DFT results

When a (100)-oriented surface of Rh3Ga (No. 59) (film thickness 6.6 Å) is calculated with r²SCAN, the γ_surf is 1.73 J/m².

When the (001) surface of BiAlO3 (Pcca) (14.7 Å film) is calculated with HSE, the γ_surf is 1.64 J/m².

When a (11-20)-oriented surface of Co2PdNi (No. 187) (film thickness 5.1 Å) is calculated with HSE (remark: doubtful: it includes the strain energy of another functional's geometry), the γ_surf is 1.11 J/m².

We ran PET-OMat-S (machine-learned potential) on a (10-10)-oriented surface of Sc3RhGa3Si2 (No. 189) (film thickness 17.0 Å) and found that its γ_surf is 1.25 J/m².